Simulation summary

With r2SCANh, we obtain for Mg3Ga2O6 (No. 160) (ε_biax = -0.8% in the (0001) plane) a theoretical minimum direct band gap of 4.308 eV.